Task: estimate the DFT-HSE06 result for B₂O₆SrZr (R3̄).
Answer: E_f -3.06 eV atom⁻¹

Q: What does an optimally tuned hybrid with spin-orbit coupling give for alpha-quartz-type GaAsO4 (P3121)?
A: The calculated VBM–CBM gap is 6.88 eV.

Task: estimate the DFT-r2SCAN result for CF₂Gd₂ (P3̄m1).
Answer: magnetization M 0.00 μ_B/atom

Task: estimate the r2SCAN+rVV10 result for Bi₈CdGe₇Se₂₀ (P3m1).
Answer: average volume per atom 25.9 Å³ per atom

Task: estimate the DFT-r2SCAN result for a neutral N vacancy in Sc3Ti5N8 (R-3m).
Answer: change in total supercell magnetisation on introducing a vacancy 0.00 Bohr magnetons

Task: estimate the HSE06+D3 result for GaS₃Tm (Ama2) (remark: 4f levels left out).
Answer: calculated smallest direct gap 2.83 eV and calculated fundamental gap including spin–orbit effects 2.81 eV

Q: What does DFT-HSE06 give for ordered CuInTe₀.₅S₁.₅ (C2)?
A: The calculated smallest direct gap is 1.04 eV.

Q: What does DFT-r2SCAN give for a neutral Se-site vacancy (V_Se) in AsOsSe (P2₁/c)?
A: The change in total supercell magnetisation on introducing a vacancy is 0.00 Bohr magnetons.

Task: estimate the r2SCAN+rVV10 result for GaSbSr₄ (Pnma).
Answer: magnetization M 0.00 μ_B/atom

Task: estimate the DFT-HSE06 result for MgCdTe2 (P-4m2).
Answer: calculated smallest direct gap 2.37 eV and calculated fundamental gap including spin–orbit effects 2.08 eV

Task: estimate the DFT-PBEsol result for a (112) slab of Al₂LaPt₂ (P4/nmm).
Answer: surface formation energy 1.29 J m⁻²

Task: estimate the r2SCAN+U result for InO₉V₃ (C2/c).
Answer: E_f -2.25 eV atom⁻¹

Task: estimate the r2SCAN+rVV10 result for a (101̄0) slab of ClLi (P6₃mc) (atoms: as cut).
Answer: E_vac − E_VBM (semilocal DFT) 7.11 eV and semi-local DFT electron affinity (EA) 0.47 eV

Task: estimate the DFT-r2SCAN result for Rb2CO3 (P21/c).
Answer: E_f -1.88 eV atom⁻¹
In experiments on it, the formation enthalpy is -1136 kJ/mol (298 K).

Q: What does DFT-r2SCAN give for Al₁₆C₂₁Ta₈ (Cm) (ISPIN = 1)?
A: The average volume per atom is 11.2 Å³ per atom.

Q: What does r2SCAN+rVV10 give for a (010) slab of AlITe (Pnma)?
A: The surface formation energy is 0.12 J m⁻².